Calculated properties

Q: What does HISS give for the (010) surface of Rb2CuTaSe4 in Fddd (6.9 Å film) (remark: doubtful: it includes the strain energy of another functional's geometry)?
A: The γ_surf is 0.2 J m-2.

Task: estimate the MS-B86bl result for the (0001) surface of V2WMo2 in R-3m, No. 166 (13.3 Å thick).
Answer: WF 3.8 eV

Q: What does SevenNet-0 (machine-learned potential) give for the (101) surface of U2O2Te in I4/mmm, No. 139 (3.7 Å thick)?
A: The γ_surf is 0.9 J m-2.

Q: What does DFT (PBEsol) give for the (010) surface of Ga2MnWO8 in Cmmm, No. 65 (10.0 Å thick)?
A: The E_vac − E_CBM is 6.3 eV.

Task: estimate the DFT (PBEsol) result for a (010) film of YPt2In (about 9 Å thick, orientation given in the ordered crystal's axes, with aluminum in place of the outermost indium).
Answer: mean NN distance 2.607 Å, thickness d from the bottommost to the topmost atom 6.866 Å and minimum distance d_min from a substitution site to any atom in the rest of the slab 2.450 Å

Q: What does r2SCAN meta-GGA give for Ta substituting for Nb (site 2 of 2) in Nb2TiSiC4 in P3m1 (1 in 8)?
A: The unit-cell parameter a is 3.331 Å, the c lattice constant is 10.76 Å, the mean dopant–neighbour distance over the 4 closest atoms is 2.064 Å and the change in average atomic volume is -0.028 %.

Task: estimate the r2SCAN meta-GGA result for neutral Vac_Te (next to 2 Ti and 1 Zr) in a sheet of Zr2TiTe6 (27-atom cell, μi = μi(pure element)).
Answer: ΔEf 2.0 eV

Q: What does HSE06 hybrid DFT give for the (100) surface of Co3Si in Pmmn (4.0 Å film)?
A: The density of states within about 0.2 eV of the Fermi energy is 0.166 states/eV per atom, the spin polarization around the Fermi energy is 69.25 % and the largest local magnetic moment (spin contribution) is 2.109 μ_B.

Q: What does DFT (PBEsol) give for LaCoGeN in P4/nmm, No. 129?
A: The lowest optical phonon frequency at Γ (imaginary shown as negative) is 101.5 1/cm.

Q: What does DFT-LDA give for a sheet of PtS2 in Pbca, No. 61 (layer count 4)?
A: The VBM depth below vacuum is 5.5 eV.

Q: What does HSE06 hybrid DFT give for Au_Ta in Ta2O5 in Cmmm, No. 65 (substitution level 1/8) (remark: doubtful: it includes the strain energy of another functional's geometry)?
A: The ΔE_sub is 13.6 eV.

Task: estimate the HSE06 hybrid DFT result for Pb_Sb in RbLi2SbBr6 in R-3, No. 148 (substitution level 1/4).
Answer: ΔE_sub 0.2 eV